{"formula": "WN", "sg": "#221", "case": "F_i diffusion, at the energy minimum F displaces one N atom and sits on its lattice site", "xc": "r2SCAN + harmonic transition-state theory", "remark": "not checked against measurements; the lowest interstitial has a host atom off its site, which may take a high barrier to reach; in the undisturbed crystal it would dissolve less, bind to vacancies much more strongly and perhaps move faster; a lower path may have been missed; most of the impurity would be trapped at vacancies, so a measured diffusivity would be lower; reaching this path from the most stable site may cost more", "log10 diffusivity (m²/s, T = 100 °C)": -70.6, "log10 diffusivity (m²/s, T = 400 °C)": -42.3, "log10 diffusivity (m²/s, T = 800 °C)": -29.3, "activation energy for diffusion from the Arrhenius slope at 400 °C [eV]": 4.70, "log10 of the diffusion pre-exponential factor D0 (m²/s) at 400 °C": -7.2}
{"formula": "RhSi", "sg": "#62", "case": "N_i diffusion, direction of minimum diffusion coefficient: [100]", "xc": "RPBE + harmonic transition-state theory on rescaled r2SCAN geometries and vibrations", "remark": "not checked against measurements", "log10 diffusivity (m²/s, T = 100 °C)": -27.9, "log10 diffusivity (m²/s, T = 400 °C)": -18.2, "log10 diffusivity (m²/s, T = 800 °C)": -13.7, "activation energy for diffusion from the Arrhenius slope at 400 °C [eV]": 1.61, "log10 of the diffusion pre-exponential factor D0 (m²/s) at 400 °C": -6.1}
{"formula": "W", "sg": "#229", "case": "O_i diffusion", "xc": "r2SCAN + harmonic transition-state theory", "remark": "this method missed its lab check on diffusivities", "log10 diffusivity (m²/s, T = 100 °C)": -8.8, "log10 diffusivity (m²/s, T = 400 °C)": -8.0, "log10 diffusivity (m²/s, T = 800 °C)": -7.6, "activation energy for diffusion from the Arrhenius slope at 400 °C [eV]": 0.15, "log10 of the diffusion pre-exponential factor D0 (m²/s) at 400 °C": -6.9}
{"formula": "one additional H atom incorporated in an amorphous WSi2 matrix", "case": "ensemble average over cells, tunneling effects ignored", "xc": "r2SCAN + harmonic transition-state theory", "remark": "not checked against measurements; a cell of the glass isn't fully settled; the chain of hops may not join up in DFT; for H in metallic glasses such barriers are mostly above the measured ones; a learned potential made the glass; may be off by several orders of magnitude", "base-10 logarithm of the diffusivity in m²/s at 25 °C": -24.4, "base-10 logarithm of the diffusivity in m²/s at 100 °C": -20.8, "base-10 logarithm of the diffusivity in m²/s at 400 °C": -14.4}